DFT results

crystal, symmetry, case, method, remark, result
Te(O1−xSx)2 (x = 0.375), No. 92, chemically disordered alloy, r2SCAN, "The cell didn't keep the structure that is given, since its atoms moved up to 1.7 Å from their sites and it was strained by 5%, so its values are those of a distorted form", avg. interatomic distance for bonded Te–O pairs 1.90 Å; avg. interatomic distance for bonded Te–S pairs 2.37 Å
PbxSc1−xSe (x = 0.5), No. 225, chemically disordered alloy, r²SCAN+rVV10, "The cell didn't keep the structure that is given, since its atoms moved up to 2.3 Å from their sites and it was strained by 11%, so its values are those of a distorted form", avg. interatomic distance for bonded Pb–Se pairs 3.55 Å; avg. interatomic distance for bonded Sc–Se pairs 2.86 Å
As2S1.875O1.125, No. 14, chemically disordered alloy, r²SCAN+rVV10, "The cell didn't keep the structure that is given, since its atoms moved up to 1.7 Å from their sites and it was strained by 7%, so its values are those of a distorted form", avg. interatomic distance for bonded As–S pairs 2.27 Å; avg. interatomic distance for bonded As–O pairs 1.81 Å
ZnxSn1−xO (x = 0.633), No. 186, chemically disordered alloy, r2SCAN, "The cell didn't keep the structure that is given, since its atoms moved up to 1.8 Å from their sites, the atoms of one kind of site moved 0.42 Å together and it was strained by 6%, so its values are those of a distorted form", avg. interatomic distance for bonded Zn–O pairs 2.03 Å; avg. interatomic distance for bonded Sn–O pairs 2.47 Å
HgxSr1−xSe (x = 0.943), No. 216, chemically disordered alloy, r²SCAN+rVV10, "The cell didn't keep the structure that is given, since its atoms moved up to 1.9 Å from their sites, so its values are those of a distorted form", avg. interatomic distance for bonded Hg–Se pairs 2.69 Å; avg. interatomic distance for bonded Sr–Se pairs 3.21 Å
CdxSn1−xSe (x = 0.625), No. 186, chemically disordered alloy, r²SCAN+rVV10, "The cell didn't keep the structure that is given, since its atoms moved up to 2.0 Å from their sites and it was strained by 6%, so its values are those of a distorted form", avg. interatomic distance for bonded Cd–Se pairs 2.67 Å; avg. interatomic distance for bonded Sn–Se pairs 2.92 Å
Al3SbC3, No. 166, chemically disordered alloy, r2SCAN, "The cell didn't keep the structure that is given, since its atoms moved up to 1.8 Å from their sites and it was strained by 5%, so its values are those of a distorted form", avg. interatomic distance for bonded Al–C pairs 2.11 Å; avg. interatomic distance for bonded Sb–C pairs 2.48 Å
GaTe0.114S0.886, P63/mmc, random alloy, r²SCAN+rVV10, "The cell didn't keep the structure that is given, since the atoms of one kind of site moved 0.13 Å together, so its values are those of a distorted form", avg. interatomic distance for bonded Ga–Te pairs 2.61 Å; avg. interatomic distance for bonded Ga–S pairs 2.34 Å